First-principles data

amorphous InGaZnO4 of low density (4.75 g/cm³), In atom (bonded to 4 O; 3.60 Å from the defect) at an O vacancy (charge 0; the missing O was bonded to 1 In, 1 Ga and 2 Zn; nearest metals Zn at 2.1 Å, Ga at 2.2 Å, In at 2.3 Å, Zn at 2.4 Å and Zn at 3.0 Å); r²SCAN (remark: such values missed their lab check, which had only other elements; a learned potential made the glass); quadrupole coupling C_Q of ¹¹⁵In: -318 MHz; field-gradient asymmetry η: 0.50
amorphous In-Ga-Zn oxide (In:Ga:Zn = 4:1:1), In atom (bonded to 6 O; 3.78 Å from the defect) (the lower in coupling of 2 such) at an O vacancy holding two H (charge +2; as one H on metal and a hydroxyl; the missing O was bonded to 2 In, 1 Ga and 1 Zn; nearest metals In at 1.6 Å, Ga at 2.4 Å, In at 2.5 Å, Zn at 2.8 Å and In at 3.7 Å); HSE06 on r2SCAN geometries (remark: such values missed their lab check, which had only other elements; a learned potential made the glass); quadrupole coupling C_Q of ¹¹⁵In: -135 MHz
amorphous In-Ga-Zn oxide (In:Ga:Zn = 4:2:3), In atom (bonded to 5 O; 3.73 Å from the defect) at an O vacancy holding one H (charge +1; as H on metal; the missing O was bonded to 1 In, 1 Ga and 2 Zn; nearest metals Zn at 1.9 Å, Zn at 2.0 Å, Ga at 2.9 Å, Ga at 3.0 Å and In at 3.7 Å); LAK on r2SCAN geometries (remark: such values missed their lab check, which had only other elements; a learned potential made the glass; includes a lasting rearrangement of the glass); quadrupole coupling C_Q of ¹¹⁵In: 184 MHz
amorphous In2O3 (a-In2O3), In atom (bonded to 6 O; 3.82 Å from the defect) at interstitial H (charge +1; as a hydroxyl; nearest metals In at 2.5 Å, In at 2.6 Å, In at 2.9 Å, In at 3.1 Å and In at 3.3 Å); LAK on r2SCAN geometries (remark: such values missed their lab check, which had only other elements; a learned potential made the glass; the structure isn't a minimum in HSE06); quadrupole coupling C_Q of ¹¹⁵In: -183 MHz
amorphous phase of In-Ga-Zn-O with 3:1:2 cation stoichiometry, In atom (bonded to 6 O at 2.10 to 2.31 Å), non-defective cell, melt-quench realization 5; HSE06 on r2SCAN geometries (remark: such values missed their lab check, which had only other elements; a learned potential made the glass); quadrupole coupling C_Q of ¹¹⁵In: 221 MHz
amorphous phase of In-Ga-Zn-O with 10:1:1 cation stoichiometry, In atom (bonded to 6 O; to 5 O without the defect; 2.94 Å from the defect) at an O vacancy holding two H (charge +2; as one H on metal and a hydroxyl; the missing O was bonded to 3 In and 1 Zn; nearest metals In at 1.9 Å, In at 2.3 Å, Zn at 2.6 Å, In at 2.8 Å and In at 3.4 Å); r²SCAN (remark: such values missed their lab check, which had only other elements; a learned potential made the glass); quadrupole coupling C_Q of ¹¹⁵In: -219 MHz; field-gradient asymmetry η: 0.51
a-In-Ga-O (cation ratio In:Ga = 1:1), In atom (bonded to 6 O; 2.69 Å from the defect) at interstitial H (charge -1; as a hydroxyl; nearest metals In at 2.7 Å, In at 2.7 Å, Ga at 2.9 Å, In at 3.0 Å and In at 3.0 Å); HSE06 on r2SCAN geometries (remark: such values missed their lab check, which had only other elements; a learned potential made the glass; metals trap two of the electrons, and in HSE06 such forms are almost never as stable as charge +1); quadrupole coupling C_Q of ¹¹⁵In: -142 MHz
amorphous In-Ga-Zn oxide (In:Ga:Zn = 2:1:1), In atom (bonded to 6 O; 2.96 Å from the defect) at interstitial H (charge +1; as a hydroxyl; nearest metals Ga at 2.3 Å, In at 2.4 Å, Ga at 2.5 Å, Ga at 2.8 Å and In at 3.0 Å); r²SCAN (remark: such values missed their lab check, which had only other elements; a learned potential made the glass); quadrupole coupling C_Q of ¹¹⁵In: -84 MHz; field-gradient asymmetry η: 0.54
a-In-Zn-O (cation ratio In:Zn = 5:1), In atom (bonded to 5 O; to 6 O without the defect; 3.85 Å from the defect) at interstitial H (charge -1; as a hydroxyl; nearest metals Zn at 2.5 Å, In at 2.6 Å, In at 2.8 Å, In at 2.9 Å and In at 2.9 Å); r²SCAN (remark: such values missed their lab check, which had only other elements; a learned potential made the glass; it may ionize in a larger cell; metals trap two of the electrons, and in HSE06 such forms are almost never as stable as charge +1; includes a lasting rearrangement of the glass); quadrupole coupling C_Q of ¹¹⁵In: -129 MHz; field-gradient asymmetry η: 0.35
amorphous In-Ga oxide (In:Ga = 3:1), In atom (bonded to 5 O; 3.28 Å from the defect) at an O vacancy (charge 0; the missing O was bonded to 3 In and 1 Ga; nearest metals Ga at 1.5 Å, In at 1.8 Å, In at 2.4 Å, In at 3.3 Å and Ga at 3.3 Å); HSE06 on r2SCAN geometries (remark: such values missed their lab check, which had only other elements; a learned potential made the glass); quadrupole coupling C_Q of ¹¹⁵In: -278 MHz
amorphous In-Ga-Zn oxide (In:Ga:Zn = 5:1:3), In atom (bonded to 7 O; to 6 O without the defect; 2.54 Å from the defect) at interstitial H (charge -1; as H on metal; nearest metals In at 1.9 Å, In at 1.9 Å, In at 2.5 Å, In at 2.8 Å and Zn at 3.3 Å); LAK on r2SCAN geometries (remark: such values missed their lab check, which had only other elements; a learned potential made the glass; usually not the lowest form at this charge; the sign means little, as η is near 1); quadrupole coupling C_Q of ¹¹⁵In: 275 MHz
amorphous phase of In-Ga-Zn-O with 2:2:1 cation stoichiometry, In atom (bonded to 6 O at 2.13 to 2.27 Å), non-defective cell, melt-quench realization 7; r2SCAN with semicore states (remark: such values missed their lab check, which had only other elements; a learned potential made the glass); quadrupole coupling C_Q of ¹¹⁵In: 184 MHz